Calculated properties

* amorphous SiO2 with 4.1 F per nm², etch step (*O)2SiF2 + F(g) → (*O)SiF3 + *O• (F• breaking the Si-O back bond, from the Si side), at a site where one Si atom starts bonded to F at 1.56, F at 1.58, O at 1.60, O at 1.61 Å, 1.45 nm² cell: RPBE//r2SCAN+rVV10 (remark: r2SCAN+rVV10 missed its lab check on barriers; one patch of a glass that a learned potential made; one site of one small amorphous model; semilocal DFT tends to lower or remove radicals' barriers; the saddle covers only a later part of the step; the saddle covers only part of the step; the surface is metastable, as it has a lower form) backward reaction barrier 0.39 eV